crystal; symmetry; case; theory; remark; result
Ca₃SeO₆; R3̄, rhombohedral; -; hybrid DFT (HSE06); -; volume per atom 12.1 Å³/atom
W3Ru; Pm-3n; -; TPSS; doubtful: it includes the strain energy of another functional's geometry; ΔH_f 0.09 eV per atom
AuGeSb; P3m1; -; hybrid DFT (HSE06); -; density of states within about 0.4 eV of the Fermi energy 0.389 states/eV per atom
CdSiP₂ chalcopyrite; -; under uniaxial strain of +0.5% in the [100] direction; hybrid DFT (HSE06); -; volume per atom 21.3 Å³/atom
NbIrCuAl; F-43m; -; optB88-vdW; without LO-TO splitting; maximum zone-center phonon frequency (no LO-TO splitting) 264 1/cm
Co₂NiSn₂; R3m, rhombohedral; -; optPBE-vdW; -; density of states within about 0.2 eV of the Fermi energy 0.759 states/eV per atom
ScPdPtSn; F4̄3m, cubic; -; hybrid DFT (HSE06); without LO-TO splitting; maximum zone-center phonon frequency (no LO-TO splitting) 215 1/cm
Nb₂WPt; Immm, orthorhombic; -; DFT (PBEsol); -; "density of states within about 0.4 eV of the Fermi energy 1.003 states/eV per atom; frequency of the highest optical mode at Γ in the computed cell 226.5 1/cm"
Cr₂AlB₂ MAB phase; -; -; DFT (PBEsol); -; volume per atom 9.2 Å³/atom
Ni3Sn-type MoRh₃; -; -; hybrid DFT (HSE06); -; ΔH_f -0.31 eV per atom
zinc-blende MgSe; F-43m; -; PBEsol on HSE06 bands with spin–orbit coupling; doubtful: a label or description may not fit the structure that was computed; "directionally averaged hole mobility at 300 K 15.35 cm2/V·s; in-plane averaged hole mobility μ_h (strained plane, T = 300 K) 15.35 cm2/V·s; component of the hole mobility tensor normal to the strained plane at 300 K 15.35 cm2/V·s"
Rb₂PdHg₂Cl₈; C2/m, monoclinic; shear strain of +1.5% between the [010] and [001] directions; r2SCAN+SOC; -; "ΔE vs. the undeformed cell 0.082 meV/atom; shear component of the stress tensor 0.061 GPa"